When TaWMo4CuIr (space group Pmm2) is calculated with r2SCAN, the formation energy from the elements is 0.01 eV atom⁻¹. When Cr4ZnGa (space group P4/nmm) is calculated with r2SCAN (remark: not the ground state; doubtful), the calculated VBM–CBM gap is 0.00 eV. When Ti3MoSi4 (space group Pmmm) (+3% biaxial strain in the (001) plane) is calculated with rSCAN, the density of states N(E) averaged over approximately EF ± 0.2 eV is 0.544 states/eV per atom. When Pd3Ag2Cu2 (space group C2/m) is calculated with PET-OMat-S (machine-learned potential), the volume per atom is 15.0 Å³/atom.